First-principles data

With r²SCAN+rVV10+SOC, we obtain for a neutral Te-on-S antisite in Pb6S2Se3Te (space group P-3m1) (48-atom cell, from the pure elements) (remark: doubtful: it includes the strain energy of another functional's geometry) an E_form of 0.53 eV.

Calculations on neutral antisite Sn on the Au sublattice in SnZnAu₂Sr (space group I4̄m2, no. 119) (25-atom simulation cell, with respect to the elemental phases) with r²SCAN+SOC (remark: doubtful: it includes the strain energy of another functional's geometry) yield an E_form of 0.42 eV.

Calculations on a neutral Ti vacancy (site 1 of 3) in Ti5Ga2C3 (space group R-3m) (40-atom cell, from the pure elements) with PBEsol yield an E_form of 7.99 eV.

With HSE06, we obtain for a neutral Ge self-interstitial in Ge₅C (space group P3̄m1, no. 164) (Ge-rich environment, 36 atoms per supercell) an E_form of 1.18 eV.

Calculations on a neutral missing F atom (next to 2 Y) in ordered Na₀.₅Li₀.₅YF₄ (space group Cmcm, no. 63) (24-atom simulation cell, with respect to the elemental phases) with LDA (remark: doubtful: it includes the strain energy of another functional's geometry) yield an E_form of 7.39 eV.

With PBEsol, we obtain for a neutral missing Sb atom (site 2 of 2) in ordered Ga₀.₅Al₀.₅Sb (space group C222, no. 21) (24-atom simulation cell, with respect to the elemental phases) an E_form of 2.95 eV.

With GAM, we obtain for a neutral missing Se atom (site 5 of 5) in ordered Hf₀.₈Ti₀.₂Se₂ (space group P3̄m1, no. 164) (45-atom simulation cell, with respect to the elemental phases) (remark: doubtful: it includes the strain energy of another functional's geometry) an E_form of 2.49 eV.

Calculations on a neutral interstitial N atom in Al₆MoTi (space group P4/mmm, no. 123) (32-atom simulation cell, with respect to the elemental phases) with r²SCAN-L (remark: doubtful: it includes the strain energy of another functional's geometry) yield an E_form of -0.20 eV.

Calculations on a neutral missing As atom in ZnBa₂AsSb (space group P2₁/m, no. 11) (30-atom simulation cell, with respect to the elemental phases) with r²SCAN+SOC (remark: doubtful: it includes the strain energy of another functional's geometry) yield an E_form of 2.75 eV.

With PBEsol, we obtain for a neutral Al-on-P antisite in NiAs-type AlP (space group P63/mmc) (72-atom cell, P-rich) (remark: doubtful) an E_form of 2.96 eV.

With SOGGA11, we obtain for a neutral missing Sc atom (site 1 of 2) in SnSc₄C₂Sb (space group P6̄m2, no. 187) (32-atom simulation cell, with respect to the elemental phases) (remark: doubtful) an E_form of 5.40 eV.

With HSE06, we obtain for a neutral As vacancy (site 6 of 6) in GaAlAs2 (space group Pm) (48-atom cell, from the pure elements) (remark: doubtful: it includes the strain energy of another functional's geometry) an E_form of 4.07 eV.

Calculations on a neutral Mg-on-Ca antisite (site 2 of 2) in Ca4MgSe5 (space group R-3m) (30-atom cell, from the pure elements) with vdW-DF2 (remark: doubtful: it includes the strain energy of another functional's geometry) yield an E_form of 1.75 eV.

Calculations on a neutral missing Al atom in Al₃CuNb₂ (space group R3̄m, no. 166) (24-atom simulation cell, with respect to the elemental phases) with r²SCAN yield an E_form of 3.21 eV.

Calculations on a neutral interstitial C atom in AuPd₃Ca₂Si₄ (space group P4̄m2, no. 115) (30-atom simulation cell, with respect to the elemental phases) with PBEsol yield an E_form of 2.00 eV.

With PET-MAD-S 1.6 (machine-learned potential), we obtain for a neutral missing Au atom in Heusler AlAu₂Sc (32-atom simulation cell, with respect to the elemental phases) an E_form of 1.05 eV.

With HSE06, we obtain for a neutral missing In atom in InPd₅ (space group R32, no. 155) (Pd-rich environment, 24 atoms per supercell) (remark: doubtful: it includes the strain energy of another functional's geometry) an E_form of 1.55 eV.

Calculations on a neutral missing Ti atom (site 2 of 2) in InZnTi₄O₂ (space group P6̄m2, no. 187) (32-atom simulation cell, with respect to the elemental phases) with HSE06 (remark: doubtful: it includes the strain energy of another functional's geometry) yield an E_form of 1.03 eV.

With HSE06, we obtain for a neutral Sb-on-In antisite in Ni6In2SnSb (space group P-6m2) (30-atom cell, from the pure elements) (remark: doubtful: it includes the strain energy of another functional's geometry) an E_form of -0.80 eV.

With HSE06, we obtain for a neutral Br vacancy in TlBr (space group Cmcm) (24-atom cell, Br-rich) (remark: doubtful: it includes the strain energy of another functional's geometry) an E_form of 2.86 eV.

Calculations on a neutral interstitial F atom in ZnSn₃Cd₂O₆ (space group Cm, no. 8) (24-atom simulation cell, with respect to the elemental phases) with rVV10 (remark: doubtful: it relaxed to a cell whose proportions differ from the given one's by over 8%) yield an E_form of -3.19 eV.

With HSE06, we obtain for a neutral missing Sn atom (site 2 of 2) in GeSiCSn (space group Pm, no. 6) (32-atom simulation cell, with respect to the elemental phases) (remark: doubtful: it includes the strain energy of another functional's geometry) an E_form of 0.89 eV.

Calculations on a neutral Mg-on-Zn antisite in MgCd2ZnSe4 (space group P-42m) (32-atom cell, from the pure elements) with PET-OMAD-S (machine-learned potential) yield an E_form of -1.12 eV.

Calculations on a neutral missing Ni atom (11-fold site) in Sn₄Ag₂Ni₃Pd₃ (space group P2/m, no. 10) (24-atom simulation cell, with respect to the elemental phases) with HSE06 (remark: doubtful: it includes the strain energy of another functional's geometry) yield an E_form of 0.26 eV.